## HgRbSbCl6 (space group P312, No. 149)
r2SCAN+rVV10 results
abs(CQ) for Hg: 4.92 MHz
position of the highest-frequency peak in the mercury NQR spectrum: 2.46 MHz

## BaAuZn2 (space group Cmcm)
r²SCAN results
abs(CQ) for Au: 366 MHz
position of the highest-frequency peak in the gold NQR spectrum: 187 MHz

## CeIBr (space group P63/mmc, No. 194)
r2SCAN+rVV10 results
abs(CQ) for Br: 7.02 MHz
position of the highest-frequency peak in the bromine NQR spectrum: 3.51 MHz

## Au2Pd3Zr (space group Cmmm, No. 65)
r²SCAN results
abs(CQ) for Au: 140 MHz
position of the highest-frequency peak in the gold NQR spectrum: 70.0 MHz

## IrNi4La2Sb3 (space group P-4m2, No. 115)
r²SCAN results
abs(CQ) for Ir: 157 MHz
position of the highest-frequency peak in the iridium NQR spectrum: 78.5 MHz

## Li2AuSn2 (space group I41/amd)
r²SCAN results
abs(CQ) for Au: 7.11 MHz
position of the highest-frequency peak in the gold NQR spectrum: 3.56 MHz

## HgCu2SiTe2Se2 (space group C2, No. 5)
r2SCAN+rVV10 results
abs(CQ) for Hg: 109 MHz
position of the highest-frequency peak in the mercury NQR spectrum: 55.6 MHz

## IrPaCsO6 (space group Imma, No. 74)
r²SCAN results
abs(CQ) for Ir: 235 MHz
position of the highest-frequency peak in the iridium NQR spectrum: 118 MHz

## SnAuNi (space group Pnma, No. 62)
r²SCAN results
abs(CQ) for Au: 332 MHz
position of the highest-frequency peak in the gold NQR spectrum: 181 MHz

## AuCsC2 (space group P4/mmm, No. 123)
r²SCAN results
abs(CQ) for Au: 1354 MHz
position of the highest-frequency peak in the gold NQR spectrum: 677 MHz
EFG Vzz (C): -4.44 ×10²¹ V/m²

## Ba4Os6O18Cl (space group I23)
r²SCAN results
abs(CQ) for Os: 228 MHz
position of the highest-frequency peak in the osmium NQR spectrum: 114 MHz

## ordered RbHg0.5Cd0.5Cl3 (space group I4/m, No. 87)
r2SCAN+rVV10 results
abs(CQ) for Hg: 113 MHz
position of the highest-frequency peak in the mercury NQR spectrum: 56.3 MHz

## AuCaF6 (space group P-1, No. 2)
r²SCAN results
abs(CQ) for Au: 228 MHz
position of the highest-frequency peak in the gold NQR spectrum: 114 MHz

## SnAuTi2 (space group P4/mmm, No. 123)
r²SCAN results
abs(CQ) for Au: 380 MHz
position of the highest-frequency peak in the gold NQR spectrum: 190 MHz

## Bi2Sn3AuSr3 (space group P-62m, No. 189)
r2SCAN+rVV10 results
abs(CQ) for Au: 64.0 MHz
position of the highest-frequency peak in the gold NQR spectrum: 32.0 MHz

## La3AuSiSe7 (space group P63)
r2SCAN+rVV10 results
abs(CQ) for Au: 459 MHz
position of the highest-frequency peak in the gold NQR spectrum: 229 MHz

## RbHgAsCl6 (space group P312)
r2SCAN+rVV10 results
abs(CQ) for Hg: 26.6 MHz
position of the highest-frequency peak in the mercury NQR spectrum: 13.3 MHz

## AlIn2Au4Ba2 (space group I4/mmm, No. 139)
r²SCAN results
abs(CQ) for Au: 362 MHz
position of the highest-frequency peak in the gold NQR spectrum: 183 MHz

## ordered NaHg0.5Cd0.5F3 (space group P21/c, No. 14)
r²SCAN results
abs(CQ) for Hg: 149 MHz
position of the highest-frequency peak in the mercury NQR spectrum: 82.7 MHz

## OsTh2I2 (space group R-3m, No. 166)
r2SCAN+rVV10 results
abs(CQ) for Os: 368 MHz
position of the highest-frequency peak in the osmium NQR spectrum: 184 MHz

## Na2HgMnCl6 (space group P21/c)
r2SCAN+U results
abs(CQ) for Hg: 58.2 MHz
position of the highest-frequency peak in the mercury NQR spectrum: 32.7 MHz

## Sr2Pd6AuSb (space group C2/m)
r²SCAN results
abs(CQ) for Au: 496 MHz
position of the highest-frequency peak in the gold NQR spectrum: 250 MHz

## Ca2CrMoO6 (space group P21/c)
r2SCAN+U results
abs(CQ) for Cr: 5.61 MHz
position of the highest-frequency peak in the chromium NQR spectrum: 2.81 MHz
EFG Vzz (Mo): 7.84 ×10²¹ V/m²
asymmetry parameter of the electric field gradient at Mo: 0.23
abs(CQ) for Mo: 4.17 MHz
position of the highest-frequency peak in the molybdenum NQR spectrum: 1.24 MHz

## Au3NiAs8 (space group R-3, No. 148)
r²SCAN results
abs(CQ) for Au: 28.5 MHz
position of the highest-frequency peak in the gold NQR spectrum: 14.5 MHz

## HgMnTeO6 (space group P312)
r2SCAN+U results
abs(CQ) for Mn: 8.17 MHz
position of the highest-frequency peak in the manganese NQR spectrum: 2.45 MHz

## TaIrAu (space group Imm2)
r²SCAN results
abs(CQ) for Ir: 232 MHz
position of the highest-frequency peak in the iridium NQR spectrum: 123 MHz
EFG Vzz (Au): -10.1 ×10²¹ V/m²
asymmetry parameter of the electric field gradient at Au: 0.01
abs(CQ) for Au: 134 MHz
position of the highest-frequency peak in the gold NQR spectrum: 67.1 MHz

## AuCu2SiSe4 (space group I-42m, No. 121)
r²SCAN results
abs(CQ) for Au: 134 MHz
position of the highest-frequency peak in the gold NQR spectrum: 66.8 MHz

## PdIrTi2 (space group P4/mmm, No. 123)
r²SCAN results
abs(CQ) for Ir: 92.4 MHz
position of the highest-frequency peak in the iridium NQR spectrum: 46.2 MHz

## Ir6Bi4O19 (space group I23, No. 197)
r²SCAN results
abs(CQ) for Ir: 471 MHz
position of the highest-frequency peak in the iridium NQR spectrum: 241 MHz

## AlAu2Ca (space group Pnma, No. 62)
r²SCAN results
abs(CQ) for Au: 334 MHz
position of the highest-frequency peak in the gold NQR spectrum: 185 MHz

## HgNaSb (space group P63mc, No. 186)
r2SCAN+rVV10 results
abs(CQ) for Hg: 62.8 MHz
position of the highest-frequency peak in the mercury NQR spectrum: 31.4 MHz

## IrCaSiO6 (space group P-31c, No. 163)
r²SCAN results
abs(CQ) for Ir: 174 MHz
position of the highest-frequency peak in the iridium NQR spectrum: 86.9 MHz
EFG Vzz (Si): 0.47 ×10²¹ V/m²